Calculated properties

At the HSE06+D3(BJ) level, C<sub>7</sub>H<sub>8</sub>P<sub>4</sub>Te [P2<sub>1</sub>] shows a calculated electronic band gap of 0.79 eV. At the PBE0 level, ordered Sc<sub>0.5</sub>Al<sub>0.5</sub>N [Pca2<sub>1</sub>] shows a calculated electronic band gap of 3.62 eV. According to HSE06, Co<sub>6</sub>IrCu<sub>2</sub>Ru<sub>6</sub> [Cm] (uniaxial [001] strain of +1.6%) (remark: not the ground state) has a calculated electronic band gap of 0.00 eV. According to LAK, Pd<sub>15</sub>Pt [P-6m2] has a calculated electronic band gap of 0.00 eV.